Formula; Space group; Functional; Remark; Mixing enthalpy with respect to R-3 MgGeO3 and R-3 MgSiO3 [meV per atom]
Mg2SiGeO6; R3; DFT (LDA); doubtful: it includes the strain energy of another functional's geometry; 5.664